Calculated properties

At the transition-state theory on r²SCAN+rVV10 level, the reaction Ru(tmm)(CO)3 → Ru(tmm)(CO)2* + CO* (Ru(tmm)(CO)3 = tricarbonyl(trimethylenemethane)ruthenium) at a full inhibitor layer of pivalic acid (bound by tBuCOOH → C5H9O2* + ½ H2; 3.8 per nm²), less one molecule per cell, on pristine Ru(0001) (1.57 nm² cell, gas at 10 Pa) (remark: not checked against measurements; from a constrained structure, not a true saddle; the inhibitors move aside, over an unknown barrier; the rate leaves out the wait in a deeper state, so may be far too fast; the top may be a constrained point on the way into the layer; with estimated vibrations) shows a base-10 logarithm of the Arrhenius A factor for reaction from the adsorbed precursor state in s⁻¹ at 250 °C of 12.1 and a decadic logarithm of the rate coefficient in s⁻¹ for reaction out of the adsorbed state at 250 °C of 6.3.